{"compound": "FeBa2F6", "space_group": "I4/mmm", "method": "r2SCAN meta-GGA", "ρ [g/cm³]": 5.386, "mean distance to the closest neighbouring atom [angstrom]": 2.271, "length of lattice vector a [angstrom]": 4.215, "length of lattice vector c [angstrom]": 15.43, "mean distance d_avg of the 6 nearest atoms from the Fe site [angstrom]": 2.049}
{"compound": "GaAl2Sb2As", "space_group": "I4mm", "method": "rMS-RPBEl", "reflectance (589 nm) [%]": 68.58, "real refractive index (589 nm)": 3.996, "extinction coefficient k at 589 nm": 5.090, "real refractive index (193 nm)": 0.683, "extinction coefficient k at 193 nm": 2.450}
{"compound": "Pd4AuDy", "space_group": "F-43m", "method": "HISS", "remark": "doubtful: the cell isn't fully relaxed", "density of states within about 0.2 eV of the Fermi energy [states/eV per atom]": 1.292, "spin polarization near the Fermi level [%]": -82.23, "largest atomic spin magnetic moment [Bohr magnetons]": 5.029}
{"compound": "Pd8AgAu", "space_group": "P2/m", "system": "on the lattice of Cu8AgAu", "method": "r²SCAN+SOC", "computed band-gap energy [eV]": 0.00}
{"compound": "PdTa4", "space_group": "I4/m", "method": "DFT (PBEsol)", "remark": "without LO-TO splitting", "highest optical phonon frequency at Γ [cm⁻¹]": 184}
{"compound": "Ta6NbZr3Si8", "space_group": "P1", "method": "r2SCAN meta-GGA", "ΔH_f [eV atom⁻¹]": -0.79}
{"compound": "PtMnSe4", "space_group": "C2/m", "method": "r²SCAN+rVV10", "computed band-gap energy [eV]": 0.00}
{"compound": "Mo3Pt5", "space_group": "Pbam", "method": "DFT (PBEsol)", "polycrystalline transverse sound velocity [km/s]": 2.760, "Debye temperature (elastic) [K]": 372.5}
{"compound": "In2Al5P6As", "space_group": "R3m", "system": "+0.75% biaxial strain in the (11-20) plane", "method": "HSE06 hybrid DFT", "computed band-gap energy [eV]": 1.92}
{"compound": "SnCo8", "space_group": "I4/mmm", "system": "spin-restricted", "method": "DFT-LDA", "remark": "doubtful: it includes the strain energy of another functional's geometry", "relative energy (reference: run with ferromagnetic initial moments) [meV per Co atom]": 107.8}
{"compound": "CsMnFeCl6", "space_group": "P-31m", "method": "r2SCAN meta-GGA", "remark": "doubtful: the run may have ended in a false, metastable or unconverged electronic or spin state", "density of states within about 0.4 eV of the Fermi energy [states/eV per atom]": 0.526, "spin polarization near the Fermi level [%]": -16.89, "largest atomic spin magnetic moment [Bohr magnetons]": 4.281, "relative energy E_rel (reference: P312 ordering) [meV per atom]": 27.37}
{"compound": "C12H16CdN2S8", "space_group": "C2/m", "method": "DFT-LDA", "average electron effective mass [m₀]": 1.54}
{"compound": "Al4B3P7", "space_group": "Imm2", "method": "r²SCAN+rVV10", "remark": "doubtful: it includes the strain energy of another functional's geometry", "ΔH_f [eV atom⁻¹]": -0.42}
{"compound": "Ga4InAs3Sb2", "space_group": "R3m", "method": "r2SCAN meta-GGA", "V/N [Å^3/atom]": 26.3}
{"compound": "GeZrO3", "space_group": "R3m", "method": "rSCAN", "ΔH_f [eV atom⁻¹]": -2.65}
{"compound": "SrSbAsO6", "space_group": "P312", "method": "HSEsol", "computed band-gap energy [eV]": 4.92}